Simulation summary

[r2SCAN meta-GGA] Cl substitutional for W at the C11b WSi2 (211) twin boundary, one solute per 0.85 nm² of GB, occupying the most loosely packed W site (remark: not checked against measurements): segregation energy from a substitutional site in bulk WSi2 (negative if bound) = -1.29 eV
[r2SCAN meta-GGA] W in place of Si at the WSi2(110) (tetragonal) / TiN(111) (N-terminated) coincidence interface, substituting for Si 0.2 Å from the interface plane, towards the TiN, one antisite atom per 0.71 nm², matched at 4:9 surface cells, rotated by 0.2°, TiN strained by 1.2% and 0.4% (remark: not checked against measurements; an idealized interface, with no sites tried inside the TiN): segregation energy from a substitutional site in bulk WSi2 (negative if bound) = -3.06 eV